Simulation summary

Formula & Space group & Case & Functional & Remark & Isotropic hyperfine coupling constant of ¹⁷⁷Hf [MHz] & ¹⁷⁷Hf anisotropic hyperfine parameter b (A∥ = a + 2b) [MHz] \\
\hline
HfO$_2$ & Pca2$_1$ & F-Ti pair ($\mathrm{F_{O}}$–$\mathrm{Ti_{Hf}}$), charge -1, spin 1, on the O site with 3 Hf at a mean 2.10 Å, about C1 symmetry, nucleus: Hf with 7 O at 2.06 to 2.29 Å, 3.48 Å from the atom with the most spin & HSE06 & hardly checked against measurements for such a metal; the electron may be partly the host's own; the isotropic part lacks core polarization & 2.73 & 0.12 \\